First-principles data

Q: What does mBEEF give for the (11-20) surface of HfZrN (P3m1) (4.8 Å film) (remark: doubtful: it includes the strain energy of another functional's geometry)?
A: The surface energy σ is 1.98 J/m².

Q: What does PET-MAD-S 1.6 (machine-learned potential) give for the (100) surface of AlSb (P42/mnm) (11.2 Å film)?
A: The surface energy σ is 0.42 J/m².

Task: estimate the DFT-r2SCAN result for a (11-20)-oriented NiAuSn6 surface (#148) (12.7 Å slab).
Answer: surface energy σ 0.50 J/m²

Task: estimate the DFT-PBEsol result for a (100)-oriented ordered Cd0.2Zn0.8O surface (#82) (14.7 Å slab).
Answer: surface energy σ 1.43 J/m²

Task: estimate the SevenNet-l3i5 (machine-learned potential) result for a (101)-oriented Hf3Ge2 surface (#127) (4.9 Å slab).
Answer: surface energy σ 1.77 J/m²

Q: What does DFT-HSE06 give for a (11-20)-oriented YScAu2Ge2 surface (#156) (8.7 Å slab) (remark: doubtful: it includes the strain energy of another functional's geometry)?
A: The surface energy σ is 1.34 J/m².

Q: What does MACE-MPA-0+D3(BJ) (machine-learned potential) give for a (001)-oriented BiBO3 surface (#14) (7.9 Å slab)?
A: The surface energy σ is 0.71 J/m².

Q: What does DFT-HSE06 give for a (100)-oriented LaRhPdSi2 surface (#119) (8.3 Å slab) (remark: doubtful: it includes the strain energy of another functional's geometry)?
A: The surface energy σ is 1.33 J/m².

Task: estimate the PET-MAD-S 1.6 (machine-learned potential) result for a (100)-oriented Ti5Ge surface (#65) (7.8 Å slab).
Answer: surface energy σ 1.95 J/m²

Task: estimate the BEEF-vdW result for a (001)-oriented Au2Ga5 surface (#15) (12.3 Å slab) (remark: doubtful: it includes the strain energy of another functional's geometry).
Answer: surface energy σ 0.43 J/m²

Q: What does DFT-HSE06 give for a (100)-oriented W5Mo7 surface (#12) (13.3 Å slab) (remark: doubtful: it includes the strain energy of another functional's geometry)?
A: The surface energy σ is 3.49 J/m².

Task: estimate the DFT-r2SCAN result for a (101)-oriented Sc4Zn surface (#139) (9.6 Å slab).
Answer: surface energy σ 1.49 J/m²

Task: estimate the r2SCAN+SOC result for a (110)-oriented ordered Ta2W0.5Mo0.5 surface (#123) (9.1 Å slab).
Answer: surface energy σ 2.78 J/m²

Q: What does DFT-PBEsol give for the (11-20) surface of ZrTiAs2 (P63mc) (7.4 Å film)?
A: The surface energy σ is 1.59 J/m².

Task: estimate the DFT-HSE06 result for a (110)-oriented VNi2Ga surface (#225) (8.1 Å slab) (remark: doubtful: it includes the strain energy of another functional's geometry).
Answer: surface energy σ 2.08 J/m²

Task: estimate the DFT-HSE06 result for a (10-10)-oriented Ga6P5As surface (#157) (5.8 Å slab).
Answer: surface energy σ 0.79 J/m²

Task: estimate the DFT-HSE06 result for a (110)-oriented TiPd surface (#123) (21.7 Å slab) (remark: doubtful: it includes the strain energy of another functional's geometry).
Answer: surface energy σ 1.97 J/m²

Q: What does PET-OMat-S (machine-learned potential) give for the (110) surface of Y4TaN5 (I4) (5.3 Å film)?
A: The surface energy σ is 1.45 J/m².

Q: What does EAM (force field) give for a (110)-oriented L21 TaCo2Al surface (4.2 Å slab)?
A: The surface energy σ is 1.51 J/m².

Task: estimate the PET-OMat-S (machine-learned potential) result for a (010)-oriented Pd5CuGa6 surface (#65) (6.5 Å slab).
Answer: surface energy σ 0.71 J/m²

Task: estimate the DFT-r2SCAN result for a (010)-oriented NiTi surface (#62) (6.1 Å slab).
Answer: surface energy σ 2.41 J/m²

Task: estimate the DFT (LDA) result for a (110)-oriented Ti2Pd2GaSb surface (#122) (8.5 Å slab) (remark: doubtful: it includes the strain energy of another functional's geometry).
Answer: surface energy σ 1.94 J/m²

Task: estimate the DFT-PBEsol result for a (10-10)-oriented Ba2Cu6P3 surface (#189) (13.3 Å slab).
Answer: surface energy σ 0.58 J/m²

Task: estimate the DFT-r2SCAN result for a (001)-oriented Cu2RhSe4 surface (#10) (11.4 Å slab).
Answer: surface energy σ 0.50 J/m²